| crystal | symmetry | case | functional | remark | result |
|---|---|---|---|---|---|
| alpha-WP2 | - | - | HLE17 | - | density of states within about 0.4 eV of the Fermi level 0.341 states/eV per atom |
| InCuAu | I4mm | In-site Sn (Sn_In), 20% Sn doping | r²SCAN | - | density of states within about 0.4 eV of the Fermi level 0.290 states/eV per atom |
| SnNi4Sr2As3 | P-4m2 | Sn-site Bi (Bi_Sn), site fraction 1/4 | HSE12s | - | density of states within about 0.4 eV of the Fermi level 0.423 states/eV per atom |
| NbMo2VSe8 | P-6m2 | Se-site As (As_Se) (site 4 of 4), site fraction 1/24 | rVV10 | doubtful | density of states within about 0.4 eV of the Fermi level 0.377 states/eV per atom; spin polarisation near the Fermi level -11.45 %; net spin moment of the cell 2.801 μB |
| CsCl-type AlPd | - | - | AM05 | doubtful | density of states within about 0.4 eV of the Fermi level 0.341 states/eV per atom |
| Ir2TaTi | P4/mmm | - | DFT-LDA | - | density of states within about 0.4 eV of the Fermi level 0.618 states/eV per atom |
| LiMgRh2Zn2 | P1 | - | GGA-PBEsol | - | density of states within about 0.4 eV of the Fermi level 0.416 states/eV per atom; energy of mixing from MgRhZn and LiRhZn in the Amm2 structure 1.547 meV/atom |
| 1T-SiTe2 | - | Si-site Ru (Ru_Si), site fraction 1/9 | rev-vdW-DF2 | - | density of states within about 0.4 eV of the Fermi level 0.559 states/eV per atom |
| Ti4AgC3 | P63/mmc | - | GGA-PBEsol | - | density of states within about 0.4 eV of the Fermi level 0.461 states/eV per atom; shear modulus (Hill average) 92.76 GPa; Young's modulus (Hill average) 236.5 GPa; elastic constant C11 362.0 GPa; elastic constant C12 116.7 GPa; elastic constant C13 80.91 GPa |
| Ca6RuO8 | I4/mmm | neutral H interstitial, 30-atom cell | r²SCAN | doubtful: the average over energy may be far from the value at the Fermi level itself, and can even change the other way | density of states within about 0.4 eV of the Fermi level 0.117 states/eV per atom; spin polarisation near the Fermi level -84.76 % |
| C54 TiSi2 | Fddd | Ti-site Pb (Pb_Ti), site fraction 1/12 | HLE17 | - | density of states within about 0.4 eV of the Fermi level 0.431 states/eV per atom |
| LaYP2 | P4/mmm | Gd substituting for Y, 1 in 8 | GGA-PBEsol | - | density of states within about 0.4 eV of the Fermi level 0.159 states/eV per atom; spin polarisation near the Fermi level 0.71 %; net spin moment of the cell 6.954 μB; largest spin moment on one atom 6.970 μB |